DFT results

HSE predicts that a S atom occupying a N lattice site (next to 1 Hf and 5 Ti) in triclinic HfTi5N4 in #2 (1 out of 12) has a density of states within about 0.4 eV of the Fermi level of 0.397 states/eV per atom.
r²SCAN gives tetragonal YAuBi2 in #123 a density of states within about 0.4 eV of the Fermi level of 0.450 states/eV per atom.
HSE predicts that a neutral Zn vacancy in NiAu2Zn in P4/mmm (32-atom cell) (remark: doubtful) has a density of states within about 0.4 eV of the Fermi level of 0.262 states/eV per atom.
optPBE-vdW predicts that a Cs atom occupying a Ba lattice site in tetragonal BaZn2GaP in #107 (1 out of 5) has a density of states within about 0.4 eV of the Fermi level of 0.216 states/eV per atom.
LDA gives Y2Ag in P-62m a density of states within about 0.4 eV of the Fermi level of 1.012 states/eV per atom.
v2-sregTM gives monoclinic Ru5Rh4Pt in #6 a density of states within about 0.4 eV of the Fermi level of 1.186 states/eV per atom.
WC gives a Pt atom occupying an Au lattice site in cubic TiAu2Al in #225 (1 out of 16) a density of states within about 0.4 eV of the Fermi level of 0.626 states/eV per atom.
GGA-PBEsol gives orthorhombic La3Pt2Cu2Ge4 in #71 a density of states within about 0.4 eV of the Fermi level of 0.641 states/eV per atom.